Simulation summary

CaPaRu2 (Fm-3m), (311) surface | DFT (r2SCAN) | work function: 2.8 eV
ZnTe:As (N_As = 10^16.15 cm⁻³, T$_{growth}$ = 800 °C, anion share = 0.5) | r²SCAN (remark: an upper limit) | log10 of the compensating charge per cm³: 12
Li$_{2}$SiS$_{3}$ (Cmc2$_{1}$, No. 36) | r²SCAN+rVV10 | net magnetic moment: 0.0 μB per atom
La4Cu2S3 (P-3m1), (0001) surface | DFT-PBE | surface energy: 1.0 J/m²